K4GeP4S12 in C2/c, #15 | LAK | cell parameter a: 12.272 Å | unit-cell edge length b: 7.853 Å | unit-cell edge length c: 23.319 Å | angle β between lattice vectors a and c: 100.07 degrees
antifluorite Li2Se in Fm-3m | BEEF-vdW | cell parameter a: 6.020 Å [experiment: a = 6.002 Å (antifluorite)]